Computed values

Within r2SCAN+rVV10, KNa2SbCl6 in R3 is found to have an elastic constant C$_{11}$ of 29.8 GPa, an elastic constant C$_{12}$ of 19.3 GPa, an elastic constant C$_{13}$ of 16.9 GPa, an elastic constant C$_{33}$ of 26.1 GPa, an elastic constant C$_{44}$ of 9.4 GPa and an elastic constant C$_{14}$ of -1.3 GPa.
Within r2SCAN+U, TiV$_3$O$_9$ in Cc, No. 9 is found to have an elastic constant C$_{44}$ of 19.7 GPa, an elastic constant C$_{55}$ of 41.5 GPa, an elastic constant C$_{66}$ of 40.3 GPa, an elastic constant C$_{15}$ of -8.2 GPa, an elastic constant C$_{25}$ of 4.9 GPa and an elastic constant C$_{35}$ of 10.8 GPa.
Ba$_3$SrPa$_2$O$_9$ in C2, No. 5 was studied in r2SCAN meta-GGA, where its elastic constant C$_{46}$ equals -3.3 GPa.
Within r2SCAN meta-GGA, MgPt$_3$O$_6$ in Cmmm, No. 65 is found to have an elastic constant C$_{11}$ of 352 GPa, an elastic constant C$_{12}$ of 153 GPa, an elastic constant C$_{13}$ of 128 GPa, an elastic constant C$_{22}$ of 357 GPa, an elastic constant C$_{23}$ of 139 GPa and an elastic constant C$_{33}$ of 357 GPa.
Mn$_2$(SO$_4$)$_3$ in P2$_1$/c, No. 14 was studied in r2SCAN+U, where its elastic constant C$_{44}$ equals 31.6 GPa, its elastic constant C$_{55}$ equals 28.5 GPa, its elastic constant C$_{66}$ equals 46.0 GPa, its elastic constant C$_{15}$ equals 5.6 GPa, its elastic constant C$_{25}$ equals 2.3 GPa and its elastic constant C$_{35}$ equals 13.8 GPa.
ScZr$_2$Ag in Pmma, No. 51 was studied in r2SCAN meta-GGA, where its elastic constant C$_{44}$ equals 42.6 GPa, its elastic constant C$_{55}$ equals 16.6 GPa and its elastic constant C$_{66}$ equals 31.7 GPa.
LaRhAl$_{11}$ in C2/m, No. 12 was studied in r2SCAN meta-GGA, where its elastic constant C$_{44}$ equals 49.4 GPa, its elastic constant C$_{55}$ equals 46.4 GPa, its elastic constant C$_{66}$ equals 59.7 GPa, its elastic constant C$_{15}$ equals 0.0 GPa, its elastic constant C$_{25}$ equals -13.8 GPa and its elastic constant C$_{35}$ equals 7.7 GPa.
Zn$_2$GaO$_2$N in Cmc2$_1$, No. 36 was studied in r2SCAN meta-GGA, where its elastic constant C$_{44}$ equals 54.7 GPa, its elastic constant C$_{55}$ equals 49.2 GPa and its elastic constant C$_{66}$ equals 54.7 GPa.